{"compound": "HfZrCrN3", "space_group": "I4mm", "method": "WC", "D(E) averaged from about 0.2 eV below to about 0.2 eV above EF [states/eV per atom]": 0.307, "electron spin polarization in an energy window around EF [%]": 4.42, "largest single-site spin moment (m_max) [μB]": 2.822}
{"compound": "CuAl", "space_group": "P-6m2", "method": "PBEsol", "D(E) averaged from about 0.2 eV below to about 0.2 eV above EF [states/eV per atom]": 0.239, "Fermi-surface average of vF [10⁵ m/s]": 8.261, "Drude ħω_p (rms average over x, y and z) [eV]": 6.298, "in-plane Drude plasma frequency [eV]": 6.287, "Drude plasma energy ħω_p along the c axis [eV]": 6.319, "orientation-averaged ρλ product [10⁻¹⁶ Ω m²]": 12.60}
{"compound": "CoCuGeSi", "space_group": "Pmc21", "system": "-2.4% uniaxial strain along [010]", "method": "optB88-vdW", "D(E) averaged from about 0.2 eV below to about 0.2 eV above EF [states/eV per atom]": 0.300}
{"compound": "InBPAs", "space_group": "Pm", "method": "PBE", "remark": "doubtful", "D(E) averaged from about 0.2 eV below to about 0.2 eV above EF [states/eV per atom]": 0.044}
{"compound": "Al4N3As", "space_group": "Amm2", "method": "PBE", "D(E) averaged from about 0.2 eV below to about 0.2 eV above EF [states/eV per atom]": 0.097}
{"compound": "C15 HfZn2", "space_group": "Fd-3m", "system": "shear strain of +1.5% between the [001] and [110] directions", "method": "PBEsol", "D(E) averaged from about 0.2 eV below to about 0.2 eV above EF [states/eV per atom]": 1.123, "elastic strain energy [meV atom⁻¹]": 0.701, "shear stress component [GPa]": 0.984}
{"compound": "Pd6AlBBi", "space_group": "P-6", "method": "revTPSS", "D(E) averaged from about 0.2 eV below to about 0.2 eV above EF [states/eV per atom]": 0.308}
{"compound": "Ti4MoN5", "space_group": "C2/m", "system": "(001) in-plane biaxial strain of -3%", "method": "LDA", "D(E) averaged from about 0.2 eV below to about 0.2 eV above EF [states/eV per atom]": 0.359}